{"formula": "Mg3RuO6", "sg": "R-3", "xc": "DFT (r2SCAN)", "atomic volume [Å^3/atom]": 10.7}
{"formula": "triclinic Rb4GeWSe6", "sg": "P1, No. 1", "xc": "r2SCAN+rVV10", "principal component of the electric field gradient at the germanium site [×10²¹ V/m²]": 12.4, "asymmetry parameter of the electric field gradient at Ge": 0.15, "magnitude of C_Q(Ge) [MHz]": 58.6, "highest-frequency Ge NQR line [MHz]": 9.74, "principal component of the electric field gradient at the tungsten site [×10²¹ V/m²]": -25.8, "asymmetry parameter of the electric field gradient at W": 0.24}